Computed values

r2SCAN meta-GGA predicts that Cl on O's site in amorphous InGaZnO4 (charge -1, as a chloride ion, with two electrons trapped near it, with Cl bonded to Zn at 2.46 Å, Ga at 2.51 Å, Zn at 2.58 Å) (remark: a learned potential made the glass; in a larger cell the conduction band may take its electrons; the ion has left its site, so it's more like an interstitial near a neutral vacancy) has a highest harmonic wavenumber of the defect's atoms, with the host held of 254 cm-1 and a Bader charge of that Cl of -0.68 e.